When a neutral Cu vacancy (site 1 of 7) in Cu$_{14}$ZnSn (Amm2) (supercell size: 48 atoms) is calculated with DFT (r2SCAN), the electronic DOS in a window of about ±0.4 eV centered on the Fermi energy is 0.300 states/eV per atom.
When neutral B at an interstitial site in Pt$_{5}$Sn (C2/m) (supercell size: 36 atoms) is calculated with hybrid DFT (HSE06), the electronic DOS in a window of about ±0.4 eV centered on the Fermi energy is 0.497 states/eV per atom.
When neutral C at an interstitial site in Mg$_{4}$YCu$_{2}$ (R-3m) (supercell size: 28 atoms) is calculated with optB88-vdW, the electronic DOS in a window of about ±0.4 eV centered on the Fermi energy is 0.394 states/eV per atom.
We ran hybrid DFT (HSE06) on a neutral Te vacancy in Y$_{3}$AsTe$_{2}$ (P-3m1) (supercell size: 54 atoms) and found that its electronic DOS in a window of about ±0.4 eV centered on the Fermi energy is 0.410 states/eV per atom.
When ordered Zr$_{0.25}$Ti$_{1.75}$C (Pm) is calculated with DFT-LDA, the electronic DOS in a window of about ±0.4 eV centered on the Fermi energy is 0.651 states/eV per atom.
When Ti substituting for vanadium in Ta$_{2}$V$_{3}$Co (R-3m) (1 of 12 replaced) is calculated with DFT-LDA, the electronic DOS in a window of about ±0.4 eV centered on the Fermi energy is 1.099 states/eV per atom.
When a neutral Nb vacancy in Ta2NbN3 (P63/mmc) (48-atom cell) is calculated with TM, the electronic DOS in a window of about ±0.4 eV centered on the Fermi energy is 0.300 states/eV per atom.
When Mo substituting for W in Ti$_{3}$WAl$_{2}$ (P4/mmm) (1 of 4 replaced) is calculated with MS1, the electronic DOS in a window of about ±0.4 eV centered on the Fermi energy is 0.655 states/eV per atom.
We ran DFT (r2SCAN) on Li$_{3}$CdTi$_{4}$Al$_{4}$Ga$_{4}$ (Fmm2) and found that its electronic DOS in a window of about ±0.4 eV centered on the Fermi energy is 0.372 states/eV per atom and its mixing enthalpy with respect to Pmm2 CdTiAlGa and Pmm2 LiTiAlGa is 9.104 meV per atom.
When a neutral N vacancy in Zr5C3N2 (R-3m) (40-atom cell) is calculated with HISS, the electronic DOS in a window of about ±0.4 eV centered on the Fermi energy is 0.166 states/eV per atom.
When CaZnGe (P31m) is calculated with TM, the electronic DOS in a window of about ±0.4 eV centered on the Fermi energy is 0.150 states/eV per atom.
We ran hybrid DFT (HSE06) on TiRhCo$_{2}$ (P4/mmm) and found that its electronic DOS in a window of about ±0.4 eV centered on the Fermi energy is 0.550 states/eV per atom.
When neutral antisite Ru on the Si sublattice in Ru$_{3}$GeSi$_{2}$ (P4/mmm) (supercell size: 24 atoms) is calculated with DFT (r2SCAN), the electronic DOS in a window of about ±0.4 eV centered on the Fermi energy is 0.305 states/eV per atom.
We ran EV93 on a neutral Hf vacancy in Be$_{17}$Hf$_{2}$ (R-3m) (supercell size: 38 atoms) and found that its electronic DOS in a window of about ±0.4 eV centered on the Fermi energy is 0.181 states/eV per atom.
When neutral antisite Pt on the Y sublattice in Y$_{2}$PtPd$_{5}$ (Pbam) (supercell size: 32 atoms) is calculated with DFT (r2SCAN), the electronic DOS in a window of about ±0.4 eV centered on the Fermi energy is 0.629 states/eV per atom.
We ran r2SCAN+rVV10 on Pb substituting for Ag in AgNiTe$_{2}$ (R-3m) (1 of 7 replaced) and found that its electronic DOS in a window of about ±0.4 eV centered on the Fermi energy is 0.559 states/eV per atom.
We ran r2SCAN+D3(BJ)-ATM on SnHfNb$_{2}$S$_{8}$ (P2/m) and found that its electronic DOS in a window of about ±0.4 eV centered on the Fermi energy is 0.419 states/eV per atom.
We ran DFT (r2SCAN) on Pt substituting for Co in TiCoNiZn (F-43m) (1 of 8 replaced) and found that its electronic DOS in a window of about ±0.4 eV centered on the Fermi energy is 0.741 states/eV per atom.
When Pb substituting for Ge in Au$_{3}$Cu$_{2}$Ge (P4/mmm) (1 of 4 replaced) is calculated with hybrid DFT (HSE06), the electronic DOS in a window of about ±0.4 eV centered on the Fermi energy is 0.270 states/eV per atom.
We ran DFT (PBEsol) on Al substituting for Sn (3-fold site) in Sr$_{3}$Zn$_{2}$Sn$_{4}$ (C2/m) (1 of 12 replaced) and found that its electronic DOS in a window of about ±0.4 eV centered on the Fermi energy is 0.331 states/eV per atom.
We ran r2SCAN+SOC on Sn substituting for In (site 1 of 4) in In$_{4}$GaAlSb$_{6}$ (C2) (x_Sn = 25%) and found that its electronic DOS in a window of about ±0.4 eV centered on the Fermi energy is 0.389 states/eV per atom.
We ran hybrid DFT (HSE06) on a neutral Al vacancy in LaScAl$_{2}$ (Fm-3m) (supercell size: 64 atoms) and found that its electronic DOS in a window of about ±0.4 eV centered on the Fermi energy is 0.380 states/eV per atom.
We ran HSE06+D3(BJ) on a neutral Se vacancy (next to 2 Sn and 1 Ta) in ZrTaSn2Se8 (P2/m) (36-atom cell) and found that its electronic DOS in a window of about ±0.4 eV centered on the Fermi energy is 0.117 states/eV per atom.
When W substituting for Nb in niobium disilicide (P3$_{1}$12) (1 of 9 replaced) is calculated with r2SCAN+SOC, the electronic DOS in a window of about ±0.4 eV centered on the Fermi energy is 0.298 states/eV per atom.